Computed values

compound & space group & case & theory & remark & result \\
\hline
reaction Rh(EtCp)(cod)(g) + 0.9911 chd(g) → Rh(s) + 2.743 cyclo[C(CHCH3)CHCHCHCH](g) + 1.746 CH4(g) & - & chd: 1,3-cyclohexadiene, cod: 1,5-cyclooctadiene & RPBE//rev-vdW-DF2 & this method missed its lab check, putting depositions too far uphill & electronic reaction energy 0.23 eV; reaction free energy with each gas at 1 bar (200 °C) -2.34 eV; reaction free energy with each gas at 1 bar (300 °C) -2.82 eV; reaction free energy with each gas at 1 bar (400 °C) -3.30 eV \\
vacant O site in amorphous In–Ga–Zn oxide (In:Ga:Zn = 5:1:3) & - & N = 168 atoms, sample 3, E_F − E_CBM = 0, with respect to ½O₂ & DD-PBE0 & a learned potential made the glass; not checked against measurements & formation energy at the most stable site (charge +2) 2.04 eV; formation energy at the most stable site (charge 0) 2.68 eV \\
Ge(100)-p(2×2) (bare surface, buckled dimers) & - & reaction SiCl4 → SiCl3* + Cl*, simulation cell cross-section 1.28 nm² & r²SCAN+rVV10 & - & length of the new Si-Ge bond in the product 2.38 Å; length of the new Cl-Ge bond in the product 2.19 Å \\
Ti(CH3NCH2)(N(CH3)2) adsorbed on Al-terminated γ-TiAl(110) & - & - & rev-vdW-DF2 & - & longest C-N bond length within the adsorbate 1.48 Å \\
θ-CuAl₂ & I4/mcm & platinum replacing copper (PtCu) & PBEsol & not checked against measurements & lowest principal value of the elastic dipole (positive if it expands the crystal) 3.1 eV; middle principal value of the elastic dipole (positive if it expands the crystal) 3.1 eV; highest principal value of the elastic dipole (positive if it expands the crystal) 4.5 eV \\
bare Mo(110) & - & one impact of a neutral 25 eV Cl atom, incident along the normal, on a line that passes 0.87 Å from Mo at the top and 0.84 Å from Mo 2.1 Å below the top, slab at 0 K & r²SCAN molecular dynamics & one trajectory, not a mean & kinetic energy of the atoms that stay (at the run's end, after 341 fs) 3.89 eV; gain in potential energy (at the run's end, after 341 fs) 6.63 eV; energy carried off by the damping that stands for the surrounding solid (at the run's end, after 341 fs) 8.04 eV \\
YNiAl3 & Pnma & r2SCAN structure, axes b < a < c & PBEsol + Boltzmann transport with a constant relaxation time & the same calculation in r2SCAN missed its lab check on Hall coefficients for a constant mean free path; a component's sign depends on the scattering that is assumed; so anisotropic that a polycrystal's value can lie far from the mean & ordinary weak-field Hall coefficient at 295 K (negative if electron-like) (field along a) 3.66 ×10⁻¹⁰ m³/C; ordinary weak-field Hall coefficient at 295 K (negative if electron-like) (field along b) 3.82 ×10⁻¹⁰ m³/C; ordinary weak-field Hall coefficient at 295 K (negative if electron-like) (field along c) 1.29 ×10⁻¹⁰ m³/C; ordinary weak-field Hall coefficient at 295 K (negative if electron-like) (averaged over directions) 2.92 ×10⁻¹⁰ m³/C \\
Pb on Sn's site in free-standing monolayer 1T-SnS2 & - & - & dielectric-dependent range-separated hybrid r²SCAN & the defect holds the carrier little better than the perfect sheet does; such values missed their lab check & transition level above valence band (+2/0) 0.55 eV; transition level below conduction band (+2/0) 3.03 eV; transition level relative to the vacuum level (+2/0) -7.47 eV \\
bimolecular gas-phase exchange MoOF₄ + SiH₂Cl₂ → MoOClF₃ + SiH₂ClF & - & - & ωB97X-D3(BJ) & - & Mo-Cl distance (new bond in the first product) 2.26 Å; Mo-Cl Mayer bond order (new bond in the first product) 1.08; Hirshfeld charge on the Mo in the first product 1.05 e; Si-F distance (new bond in the second product) 1.59 Å; Si-F Mayer bond order (new bond in the second product) 1.11; Hirshfeld charge on the Si in the second product 0.44 e \\
reactant complex of the gas-phase ligand exchange Ru(C2H5)Cp(CO)2 + Al(CH3)2Cl → RuCpCl(CO)2 + Al(C2H5)(CH3)2 & - & singlet state & PBE0-D3(BJ)//ωB97X-D3(BJ) & not checked against measurements & enthalpy at 298 K relative to the separated reactants -45.6 kJ/mol \\
pristine CoSi₂(111) terminated by a complete Si–Co–Si triple layer & - & Cl atom (bonded to S; one of 2 alike) of intact adsorbed SOCl2, adsorption density 0.91 nm⁻² & r²SCAN+rVV10 & at best metastable, as a reacted form is lower & bond length Cl-S 2.13 Å; height above the adsorbate-free surface's top heavy atom 2.8 Å \\
lanthanum-doped wurtzite AlN (33.3% of cation sites) & - & (0001) film, biaxial strain ε = 0%, one quasi-random cation arrangement in an Al₃₂La₁₆N₄₈ cell & LDA & not checked against measurements & lattice constant a 3.347 Å; lattice constant c 5.349 Å \\